Computed values

| Formula | System | Method | Remark | Result |
|---|---|---|---|---|
| Ru(0001) (clean surface) | reaction Ru(EtCp)2 → C14H17Ru* + H* (by C-H scission; Ru(EtCp)2 = bis(ethylcyclopentadienyl)ruthenium) at a full inhibitor layer of octylphosphonic acid (bound by OctPO3H2 → PC8H18O3* + ½ H2; 5.7 per nm²), less one molecule per cell,, 1.57 nm² supercell, gas pressure 10 Pa | transition-state theory on optB88-vdW//r2SCAN+rVV10 | not checked against measurements; from a constrained structure, not a true saddle; the final products' energy is unknown; the reference layer relaxed to a lower form; with estimated vibrations | log10(net TOF / s⁻¹) at 150 °C, without competing reactions -33.0; log10(net TOF / s⁻¹) at 250 °C, without competing reactions -27.0; log10(net TOF / s⁻¹) at 350 °C, without competing reactions -22.9 |
| bare Cu(111) | reaction C5H7N2* + H2O → IMe + OH* at a full inhibitor layer of 1,3-dimethylimidazol-2-ylidene (bound by IMe → C5H7N2* + ½ H2; 3.4 per nm²), 1.48 nm² cell, gas at 10 Pa | transition-state theory on optB88-vdW//r2SCAN+rVV10 | r2SCAN+rVV10 missed its lab check on layers' densities and losses; the loss may only thin the layer | log10(net TOF / s⁻¹) at 150 °C, without competing reactions -4.1; log10(net TOF / s⁻¹) at 250 °C, without competing reactions -3.2; log10(net TOF / s⁻¹) at 350 °C, without competing reactions -2.6; log10(net TOF / s⁻¹) at 450 °C, without competing reactions -2.1 |
| amorphous HfO$_{2}$ surface with an OH density of 6.7 nm⁻² | reaction O-H* + InCp → O-In* + CpH (InCp = (cyclopentadienyl)indium), 1.19 nm² supercell, gas pressure 10 Pa | transition-state theory on rev-vdW-DF2//r2SCAN+rVV10 | this method missed its lab check on sticking probabilities; one patch of a glass that a learned potential made | Arrhenius activation energy of the surface reaction starting from the adsorbed state at 250 °C 0.57 eV; log10 of the rate constant from the adsorbed state in s⁻¹ at 250 °C 6.4; lg(k$_{rev}$/s⁻¹), T = 250 °C 8.3; log10 of the reaction probability per surface collision at 250 °C -3.7 |
| methylated amorphous SiO2 (a model of SiOCH), with 2.8 Si-CH3 and 1.4 OH per nm², carrying the product of O-H* + Mo(NMe2)4 → O-Mo(NMe2)3* + HNMe2 | reaction Mo(NMe2)3* + H2 → MoH(NMe2)2* + HNMe2, A = 1.45 nm² per cell | r2SCAN+rVV10 | one patch of a glass that a learned potential made; the reference surface isn't in its lowest form; the reference surface relaxed to a lower form; the slab may have a lower form | H–N separation at the saddle point for the bond that forms 1.37 Å; Mo–H separation at the saddle point for the bond that forms 1.88 Å; interatomic H–H distance at the TS for a bond that breaks 0.98 Å; d$_{TS}$(Mo–N) of the bond cleaved in the reaction 2.07 Å; TS imaginary frequency (lower bound) 1098 cm-1; ΔE$_{ZPE}$ of the transition state with respect to the isolated reactants 0.14 eV |
| W(110) (clean surface) | Mo(CO)6 adsorbed on a full inhibitor layer of methanethiol (bound by MeSH → CH3S* + ½ H2; 8.1 per nm²), less one molecule per cell,, A = 1.48 nm² per cell | optB88-vdW//r2SCAN+rVV10 | not checked against measurements; the reference layer relaxed to a lower form | energy change on adsorption of the intact molecule (negative if bound) -0.55 eV |
| bare TiN(100) | reaction MoF6 → MoF5* + F* at a full inhibitor layer of acetic acid (bound by AcOH → C2H3O2* + ½ H2; 5.6 per nm²), 1.78 nm² cell, gas at 10 Pa | transition-state theory on rev-vdW-DF2//r2SCAN+rVV10 | not checked against measurements; each molecule is taken to wait as the bound ion; from a constrained structure, not a true saddle; its electronic state is in doubt; other bonds change too; the adsorbed precursor is ionized, so this holds only at about one per cell; the inhibitors move aside, over an unknown barrier; the product can fall back, so it assumes a further step that takes 1 s; the top may be a constrained point on the way into the layer; with estimated vibrations | log10(net TOF / s⁻¹) at 250 °C, without competing reactions -4.9 |